ωB97X-D3(BJ) run on gaseous AsCl⁻, doublet, anion of: arsenic monochloride finished: distance between the arsenic and chlorine atoms = 2.280 Å